DFT results

DFT-PBE run on orthorhombic Mn2Lu5C7 (space group Cmmm) finished: V/N = 13 Å3/atom
CHGNet 0.3.0 (machine-learned potential) run on orthorhombic Pd3Cu5Co (space group Imm2), pressure: 10 GPa finished: V/N = 12 Å3/atom